orthorhombic Mg1 Te3 Zn2 (space group Imm2, No. 44), +2% biaxial strain in the (001) plane / mBJ / electron effective mass: 0.19 m_e
InPO4 (space group Pnma), +2.4% uniaxial strain along [010], other dimensions held / DFT-PBEsol / computed bandgap energy: 2.8 eV [expt.: unstrained InPO4 (Cmcm): band gap 3.8 eV]
trigonal ordered MoSe0.5Te1.5 (space group P3m1, No. 156), -0.75% biaxial strain in the (0001) plane / PBE+D3(BJ) / computed minimum direct band gap: 0.991 eV
orthorhombic Nb1 O4 W1 (space group Cmmm, No. 65), +3% biaxial strain in the (001) plane / rev-vdW-DF2 / volume: 12 A^3/atom
rhombohedral Al1 As1 B1 Sb1 (space group R3m, No. 160) / DFT-PBE / lowest zone-center optical phonon frequency (negative if imaginary): 79.82 1/cm
hexagonal Ag1 Au1 Li2 Zn2 (space group P-6m2, No. 187) / DFT-PBE / E_form: -0.3 eV/atom
monoclinic ordered In0.4Al0.4Ga0.2N (space group C2, No. 5) / DFT-PBEsol / volume: 12 A^3/atom
tetragonal ordered Mg0.2Zn0.8O (space group I-4m2, No. 119), at 2.5 GPa / PET-OMat-S+D3(BJ) (machine-learned potential) / volume: 12 A^3/atom